Task: estimate the DFT (r2SCAN) result for Ga6As5N (P31m).
Answer: alloy formation enthalpy from the P63mc parent compounds GaN and GaAs 91.51 meV atom⁻¹

Q: What does PW91 give for Ga6AsN5 (#157)?
A: The alloy formation enthalpy from the P63mc parent compounds GaN and GaAs is 137.5 meV atom⁻¹.